Computed values

ordered SnWS2Te0.5Se1.5 [P3m1]
functional: rVV10
density of states within about 0.4 eV of the Fermi level: 0.265 states/eV per atom

VSi3C4 [P3m1], boron incorporated on the carbon sublattice (B_C) (site 4 of 4), 1 out of 16
functional: r2SCAN
density of states within about 0.4 eV of the Fermi level: 0.216 states/eV per atom
spin polarisation near the Fermi level: 38.60 %
net spin moment of the cell: 2.845 μB
largest spin moment on one atom: 0.635 μB

CsOs2O6 [I41/amd]
functional: PBE
density of states within about 0.4 eV of the Fermi level: 0.649 states/eV per atom

ordered Al2P0.5Sb0.5Bi [P3m1], neutral vacant phosphorus site (Va_P), supercell of 32 atoms
functional: PBE
density of states within about 0.4 eV of the Fermi level: 0.188 states/eV per atom

Hf2TiC3 [P2/m], molybdenum incorporated on the titanium sublattice (Mo_Ti), 1 out of 4
functional: PBE
density of states within about 0.4 eV of the Fermi level: 0.229 states/eV per atom

ordered Sn0.4Si0.6 [R3m], phosphorus incorporated on the silicon sublattice (P_Si) (site 4 of 6), P doping level: 5.56%
functional: PBEsol
remark: doubtful
density of states within about 0.4 eV of the Fermi level: 0.234 states/eV per atom

ScTaC2 [R-3m]
functional: r2SCAN
density of states within about 0.4 eV of the Fermi level: 0.137 states/eV per atom

Si2CGe [P-4m2]
functional: PBEsol
density of states within about 0.4 eV of the Fermi level: 0.192 states/eV per atom

MoNiSi [F-43m]
functional: r2SCAN
density of states within about 0.4 eV of the Fermi level: 0.592 states/eV per atom
spin polarisation near the Fermi level: 42.82 %
largest spin moment on one atom: 1.333 μB

Nb3CN2 [I4/mmm], Ta substituting for Nb (next to 1 C and 5 N), 6.67% Ta
functional: PBEsol
remark: doubtful: the cells may differ in a second way, such as a distortion that only some of them made, so their differences needn't come from the stated change
density of states within about 0.4 eV of the Fermi level: 0.398 states/eV per atom

Sb4As3Br3 [P-1], Te substituting for Br (next to 6 Sb), 1 in 9
functional: r²SCAN+D4
density of states within about 0.4 eV of the Fermi level: 0.213 states/eV per atom

ordered Sr0.25Ca0.75Mg2 [P3m1]
functional: PBE
remark: doubtful
density of states within about 0.4 eV of the Fermi level: 0.729 states/eV per atom